Calculated properties

non-crystalline In–Ga–Zn oxide with [In]:[Ga]:[Zn] = 4:2:3, Zn atom (bonded to 4 O; 3.21 Å from the defect) at an O vacancy holding one H (charge +1; as H on metal; the missing O was bonded to 3 In and 1 Zn; nearest metals In at 1.9 Å, Zn at 2.0 Å, In at 2.5 Å, In at 3.1 Å and Zn at 3.5 Å)
functional: LAK on r2SCAN geometries
remark: such values missed their lab check; a learned potential made the glass
⁶⁷Zn C_Q: 14.6 MHz

amorphous InGaZnO₄ cooled from the melt at 270 K/ps, Zn atom (bonded to 4 O; to 5 O without the defect; 2.82 Å from the defect) at interstitial H (charge -1; as a hydroxyl; nearest metals Ga at 2.5 Å, Zn at 2.6 Å, Zn at 2.7 Å, In at 2.7 Å and Zn at 2.8 Å)
functional: r²SCAN
remark: such values missed their lab check; a learned potential made the glass; it may ionize in a larger cell; metals trap two of the electrons, and in HSE06 such forms are almost never as stable as charge +1; includes a lasting rearrangement of the glass
⁶⁷Zn C_Q: -24.0 MHz
electric field gradient asymmetry parameter: 0.67